Task: estimate the r²SCAN result for Ba<sub>4</sub>Cu (Pm-3m).
Answer: mass density 3.665 g/cm3, nearest-neighbor distance averaged over all atoms 3.532 Å, unit cell dimension a 6.524 Å and average of the 6 shortest interatomic distances from the Cu site 3.262 Å

Task: estimate the r²SCAN result for SnHfO3 (Pm-3m).
Answer: mass density 8.196 g/cm3, nearest-neighbor distance averaged over all atoms 2.231 Å, unit cell dimension a 4.120 Å and closest interatomic contact involving tin 2.913 Å

Q: What does GGA-PBEsol give for InLiSSe (I2<sub>1</sub>2<sub>1</sub>2<sub>1</sub>)?
A: The mass density is 4.027 g/cm3, the nearest-neighbor distance averaged over all atoms is 2.462 Å, the unit cell dimension a is 5.720 Å, the b-axis length is 5.881 Å, the c-axis lattice parameter is 11.41 Å and the average of the 4 shortest interatomic distances from the Li site is 2.474 Å.

Task: estimate the r²SCAN result for AlZrZn2 (P4/mmm).
Answer: mass density 6.248 g/cm3, nearest-neighbor distance averaged over all atoms 2.726 Å, unit cell dimension a 3.111 Å, c-axis lattice parameter 6.836 Å and average of the 12 shortest interatomic distances from the Al site 2.811 Å

Q: What does r²SCAN give for CuInPt<sub>2</sub> (Fm-3m)?
A: The mass density is 15.21 g/cm3, the nearest-neighbor distance averaged over all atoms is 2.721 Å, the unit cell dimension a is 6.284 Å and the average of the 8 shortest interatomic distances from the In site is 2.721 Å.

Q: What does r²SCAN give for MgPd2As (Fm-3m)?
A: The mass density is 8.296 g/cm3, the nearest-neighbor distance averaged over all atoms is 2.727 Å, the unit cell dimension a is 6.298 Å and the average of the 8 shortest interatomic distances from the As site is 2.727 Å.

Task: estimate the r²SCAN result for ScGaAl2N4 (P2/m).
Answer: mass density 4.986 g/cm3, nearest-neighbor distance averaged over all atoms 2.065 Å, unit cell dimension a 5.124 Å, b-axis length 2.989 Å, c-axis lattice parameter 5.173 Å and angle between the a and c axes of the conventional cell 109.2 deg

Q: What does r²SCAN give for Br<sub>4</sub>InKTl<sub>2</sub> (P2/m)?
A: The mass density is 4.975 g/cm3, the nearest-neighbor distance averaged over all atoms is 3.310 Å, the unit cell dimension a is 8.146 Å, the b-axis length is 4.697 Å, the c-axis lattice parameter is 8.158 Å and the angle between the a and c axes of the conventional cell is 109.4 deg.